rev-vdW-DF2 gives Ir_3/α-cristobalite SiO2(101) with 4.9 single Si–OH groups per nm² (most favorable adsorption geometry found, cluster unreacted with the surface) (remark: the same calculation in r2SCAN+rVV10 missed its lab check; rests on an intact structure that is metastable against reacting with the surface) an energy per atom relative to the bulk metal of 4.01 eV and a binding energy per atom against free atoms (positive if bound) of 3.69 eV. detailed balance with unit sticking on optB88-vdW//rev-vdW-DF2 predicts that CH2CCH2 adsorption on Ni-terminated δ-Ni2Si(100), axes ordered b < a < c (remark: the same calculation in rev-vdW-DF2 missed its lab check on binding energies) has a log10 of the desorption rate constant in s⁻¹ (200 °C) of 0.6, a log10 of the desorption rate constant in s⁻¹ (300 °C) of 3.5 and a log10 of the desorption rate constant in s⁻¹ (400 °C) of 5.5. r2SCAN on HSE06 geometries predicts that F substituting for O (FO) in alpha-quartz GeO2 (P3_121, #152) (charge 0, spin 1/2, about C1 symmetry, nucleus: O with 2 Ge at 1.75 Å, 3.33 Å from the atom with the most spin) (remark: this charge is never the stable one) has a quadrupole coupling eQVzz/h of ¹⁷O of -7.40 MHz and a net spin on the atom (in its Voronoi cell) of 0.012 electrons. PBE0-D3(BJ)//ωB97X-D3(BJ) predicts that dissociative ionization of gaseous Mo(O2CH)2 to Mo(O2CH)⁺ + O2CH + 2e⁻ by electron impact (remark: not checked against measurements) has a thermochemical threshold energy at 0 K of 12.04 eV. PBEsol on HSE06 geometries predicts that a vacancy of Ge next to interstitial F in zinc-blende SiGe (F-43m) (an ordered alloy, charge -1, spin 1, about Cs symmetry, nucleus: F with 1 Si at 1.63 Å, part of the defect, 2.84 Å from the atom with the most spin) (remark: rough, as it's sensitive to the k-mesh; in a test radical the isotropic part was over 25% off the all-electron value) has an isotropic ¹⁹F hyperfine coupling a of -1.91 MHz and an axial ¹⁹F hyperfine coupling b (A∥ = a + 2b) of -3.20 MHz. B3LYP-D4/C-PCM predicts that the second transition state in the aqueous cleavage of the Si-N bond of Si(OH)2-NH in the ring Si(OH)2NH(SiH2NH) (a cluster model of silicon nitride) by H3PO4 (3 further explicit waters, etchant at 1 mol/L, associative path; at this point: Si-N breaks) has a Si-N distance (bond to the leaving group) of 2.452 Å and a magnitude of the imaginary frequency of 146 cm-1. PBE0-D3(BJ)//ωB97X-D3(BJ) gives the gas-phase dissociation Hf(NMe2) → Hf + NMe2 (remark: not checked against measurements; an atom's spin-orbit lowering may be too small) a bond dissociation energy at 0 K of 3.88 eV. DFT-r2SCAN predicts that orthorhombic NiSi (Pnma, #62) (structure type: MnP, cell edges: b < a < c, loading: [001] compression, stress state: uniaxial) has a lowest phonon frequency (over a small supercell's wavevectors without the translations, negative if imaginary, at 8% compressive strain) of 3.92 THz.